DFT results

Calculations on a surface Mo atom (bonded to 10 Mo, and to 2 O and Ru of the adsorbate; level with the adsorbate-free surface's top heavy atom) beside intact adsorbed Ru(acac)3 on clean Mo(110) (coverage 0.65 × 10¹⁴ cm⁻²) with r²SCAN on r²SCAN+rVV10 geometries (remark: partly dissociated, with a bond stretched by over 18%; at best metastable, as a reacted form is lower) yield a Bader effective charge of molybdenum in the ground state of 0.55 e and a Mo Bader charge (core-hole state, incl. hole charge) of 0.09 e.